DFT results

SiIN(CH₃)₂* → SiN(CH₃)₂* + I* on the Si-terminated Mo₅Si₃(110) surface by rev-vdW-DF2 → Si-I distance in the transition state (breaking bond) 2.89 Å, magnitude of the transition state's imaginary frequency (rigid slab) 45 cm-1, net Bader charge on the adsorbate in the transition state -0.22 e, zero-point correction to the forward barrier 0.00 eV
elementary step SiIN(CH₃)₂* → SiN(CH₃)₂* + I* at the Si/Ti-terminated (0001) surface of Ti₅Si₃ by rev-vdW-DF2 (remark: the program warned about an electronic state) → Si-I distance in the transition state (breaking bond) 4.93 Å, magnitude of the transition state's imaginary frequency (rigid slab) 41 cm-1, net Bader charge on the adsorbate in the transition state -1.08 e, zero-point correction to the forward barrier -0.01 eV